formula & functional & net change in energy since the start [eV] \\
\hline
Si: silicon with 1 B and 1 C added, in charge state +1, structure 4c7b35 & r²SCAN & -0.47 \\